Formula  Symmetry  System  Functional  Remark  Result
P in place of one Rh atom 4.3 Å below the Rh(111) surface  -  -  BEEF-vdW on rescaled rev-vdW-DF2 geometries  the same calculation in rev-vdW-DF2 missed its lab check on pure metals  formation energy of substitutional P at the Rh site relative to PH3(g) − 3/2 H2(g) and Rh(s) -0.22 eV
amorphous In-Ga-Zn-O (In:Ga:Zn = 2:2:1)  -  O atom (bonded to 2 In, 1 Ga and 1 Zn; 3.14 Å from the defect) at interstitial H (charge +1; as a hydroxyl; nearest metals Zn at 2.3 Å, Zn at 2.5 Å, In at 2.7 Å, Ga at 2.9 Å and Ga at 3.0 Å)  HSE06 on r²SCAN geometries  such values missed their lab check; a learned potential made the glass; includes a lasting rearrangement of the glass  ¹⁷O quadrupolar coupling constant C_Q 2.54 MHz
bare Ru(0001) slab  -  reaction [C5H8N]* + Ru(EtCp)2 → EtCp* + [C5H8N]Ru(EtCp)* (Ru(EtCp)2 = bis(ethylcyclopentadienyl)ruthenium) at a full inhibitor layer of pentanenitrile (bound by BuCN → C5H8N* + ½ H2; 2.5 per nm²), at a gas pressure of 10 Pa, in a 1.57 nm² simulation cell  transition-state theory on r²SCAN+rVV10  not checked against measurements; from a constrained structure, not a true saddle; with estimated vibrations  log10 of the forward prefactor in s⁻¹ at 250 °C, with the adsorbed state as the initial state 12.8; common logarithm of the forward reaction rate coefficient (per second, from the adsorbed state) at 250 °C -27.0
Co(OH) + Cl⁻ channel of DEA to gaseous CoCl(OH)  -  -  ωB97M-V//ωB97X-D3(BJ)  not checked against measurements; spin-contaminated  0 K thermochemical threshold energy 0.86 eV
3C-gallium phosphide  -  oxygen atom occupying a phosphorus lattice site, charge-state-specific ground-state geometry  hybrid DFT (HSE06)  not checked against measurements  lowest eigenvalue of the elastic dipole tensor in charge state 0 (positive for lattice expansion) -10.6 eV; P_2 (q = 0), elastic dipole tensor eigenvalue with P_1 ≤ P_2 ≤ P_3 (positive for expansion) -10.6 eV; largest principal value of the elastic dipole tensor in charge state 0 (positive for lattice expansion) 0.2 eV
bare W(110)  -  reaction Mo(NtBu)2(NMe2)2 → Mo(NtBu)(NMe2)2* + NtBu* (Mo(NtBu)2(NMe2)2 = bis(tert-butylimido)bis(dimethylamido)molybdenum) at a full inhibitor layer of acetic acid (bound by AcOH → C2H3O2* + ½ H2; 7.4 per nm²), less one molecule per cell,, 1.48 nm² cell, gas at 10 Pa  transition-state theory on r²SCAN+rVV10  not checked against measurements; a surface atom is drawn up, over an unknown barrier; from a constrained structure, not a true saddle; the final products' energy is unknown; the inhibitors move aside, over an unknown barrier; with estimated vibrations  log10 of the net turnover frequency in s⁻¹ at 150 °C, neglecting competing reactions -103.1; log10 of the net turnover frequency in s⁻¹ at 250 °C, neglecting competing reactions -84.7; log10 of the net turnover frequency in s⁻¹ at 350 °C, neglecting competing reactions -72.1
tetragonal tantalum nitride (Ta4N5)  I4/m  r2SCAN-relaxed structure  HSE06 + Boltzmann transport with a constant mean free path  the same calculation in r2SCAN missed its lab check; so anisotropic that a polycrystal's value can lie far from the mean  n_H(295 K) from the magnitude of the mean Hall coefficient 0.851 ×10²² cm⁻³
regular Ge-Ge bond near the Ge(001)/GeO2 interface (nitrided GeO2)  -  1.1 Å into the Ge from interface 2, total charge +1, reaction: Ge-H-Ge → Ge-Ge + H on a nearby anion  HISS  one path at one site in one model; the products have a lower arrangement; not checked against measurements  reverse activation energy 2.73 eV; energy of reaction (final minus initial state) -0.77 eV
lutetium-doped HfO2 in the polar Pca2_1 phase, Lu on 6.25% of cation sites with compensating V_O on 1.56% of O sites  -  zero stress, one Hf30Lu2O63 SQS supercell, best unconstrained minimum-energy path found for switching 32 f.u.  DFT (r2SCAN)  not checked against measurements  barrier height for polarization switching 58.0 meV per formula unit
Ga on In's site in free-standing monolayer InSe  -  -  hybrid DFT (HSE06)  not checked against measurements  neutral-defect formation energy with μ_Ga and μ_In from solid Ga and solid In -0.04 eV
amorphous In-Ga-Zn-O (In:Ga:Zn = 2:1:1)  -  Ga atom (bonded to 4 O at 1.82 to 1.96 Å), no defects, quench #7  LAK on r²SCAN geometries  such values missed their lab check; a learned potential made the glass  nuclear quadrupole coupling constant C_Q of ⁷¹Ga 20.5 MHz
(21-30)-oriented 180° domain wall in Zn0.583Mg0.417O with the wurtzite structure  -  IDB* structure, kink-kink separation 2.5 cells, kink-mediated wall motion using the existing kinks, one random occupation of 216 sites  HSE06 on r²SCAN+rVV10 geometries  not checked against measurements  domain wall energy 145 mJ/m²
reorganized amorphous SiO2 surface with OH termination after HF adsorption to a coverage of 0.7 nm⁻²  -  1.45 nm² supercell  r²SCAN+rVV10  a rebuilt layer, which a real surface needn't reach; one patch of a glass that a learned potential made  average Bader charge on added F atoms coordinated to 1 Si -0.87 e; mean length of the F-Si bonds formed by added F with Si coordination number 1 1.581 Å
amorphous In-Zn oxide (In:Zn = 1:1)  -  O atom (bonded to 3 In; to 4 In without the defect; 1.87 Å from the defect) at an O vacancy (charge +2; the missing O was bonded to 4 In; nearest metals In at 1.8 Å, In at 2.3 Å, In at 2.7 Å, In at 2.7 Å and In at 3.4 Å)  DFT (r2SCAN)  such values missed their lab check; a learned potential made the glass; the structure isn't a minimum in HSE06; includes a lasting rearrangement of the glass  ¹⁷O quadrupolar coupling constant C_Q 3.73 MHz; quadrupole asymmetry parameter η 0.69
β-ZrF4 (100) surface  -  ligand transfer F* + BCl3 → Cl* + BFCl2, which hands Cl to a top Zr atom (originally bonded to 6 F; already with 2 Cl in place of as many F), 1.54 nm² supercell  rev-vdW-DF2//r²SCAN+rVV10  not checked against measurements  adsorption energy before reaction (negative if bound) -0.35 eV; final-state energy before desorption, relative to the separated reactants 0.42 eV
amorphous In-Ga-Zn-O (In:Ga:Zn = 3:1:2)  -  In atom (bonded to 4 O at 1.99 to 2.05 Å), no defects, quench #5  r²SCAN with semicore states  such values missed their lab check, which had only other elements; a learned potential made the glass  quadrupole coupling constant C_Q of ¹¹⁵In 158 MHz